Computed values

The reaction O-H* + HfCl4 → O-HfCl3* + HCl at a full inhibitor layer of butanethiol (bound by BuSH + NH2* → C4H9S* + NH3; 3.8 per nm²), less one molecule per cell, on amine-functionalized monoclinic HfO2(001) bearing 3.8 bridging NH2 and 3.8 bridging OH groups per square nanometer (surface cell area 1.06 nm², p = 10 Pa) was studied in transition-state theory on r²SCAN+rVV10 (remark: not checked against measurements; no saddle was found; the products lie above the transition state; the slab has a lower form; with estimated vibrations), where its log10 of the site-normalized net reaction rate in s⁻¹ at 150 °C, with competing channels neglected equals -6.0, its log10 of the site-normalized net reaction rate in s⁻¹ at 250 °C, with competing channels neglected equals -1.6 and its log10 of the site-normalized net reaction rate in s⁻¹ at 350 °C, with competing channels neglected equals 1.3.

Within transition-state theory on HSE06-D3(BJ)//r²SCAN+rVV10, the reaction O-H* + Mn(iPr-amd)2 → O-Mn(iPr-amd)* + HiPr-amd (Mn(iPr-amd)2 = bis(N,N'-diisopropylacetamidinato)manganese) at a full inhibitor layer of (dimethylamino)trimethylsilane (bound by SiMe3(NMe2) + H* → SiC3H9* + C2H7N; 2.8 per nm²) on amorphous SiO2 with 4.1×10¹⁴ OH/cm² (surface cell area 1.45 nm², p = 10 Pa) (remark: not checked against measurements; a higher saddle may lie on the way; one patch of a glass that a learned potential made; the slab has a lower form; with estimated vibrations) is found to have a log10 of the site-normalized net reaction rate in s⁻¹ at 150 °C, with competing channels neglected of -34.9, a log10 of the site-normalized net reaction rate in s⁻¹ at 250 °C, with competing channels neglected of -29.6 and a log10 of the site-normalized net reaction rate in s⁻¹ at 350 °C, with competing channels neglected of -25.9.

Within transition-state theory on rev-vdW-DF2//r²SCAN+rVV10, the reaction Ru(cymene)(chd) → Ru(cymene)* + chd* (Ru(cymene)(chd) = (1,3-cyclohexadiene)(p-cymene)ruthenium) at a full inhibitor layer of bis(dimethylamino)dimethylsilane (bound by SiMe2(NMe2)2 → SiC4H12N* + C2H6N*; 1.1 per nm²) on clean TiN(100) (surface cell area 1.78 nm², p = 10 Pa) (remark: not checked against measurements; an unconfirmed saddle; other bonds change too; with estimated vibrations) is found to have an Arrhenius activation energy at 250 °C, relative to the adsorbed state of 2.33 eV, a log10(k/s⁻¹) from the adsorbed state at 250 °C of -9.8 and a lg(r_f / s⁻¹) per site, reverse reaction excluded, T = 250 °C of -19.0.